Computed values

DFT (r2SCAN) gives Ni3VTe4 (P-43m, cubic) a reflectivity (450 nm) of 42 %, a reflectivity (550 nm) of 36 %, a reflectivity (633 nm) of 49 % and a reflectivity (650 nm) of 49 %.
DFT (r2SCAN) gives MnAl (P4/nmm, tetragonal) a Bader volume averaged over Mn sites of 15.2 Å³ and a Bader volume averaged over Al sites of 13.2 Å³.
DFT (r2SCAN) predicts that Y6SiSe5 (C2/m) has a closest Y–Si contact distance of 2.77 Å and a closest Y–Se contact distance of 2.89 Å.
r2SCAN+rVV10 gives Ba3As2P (P-62m, hexagonal) an electron effective mass in the ab plane of 0.94 m₀ and a conduction-band effective mass along c of 0.13 m₀.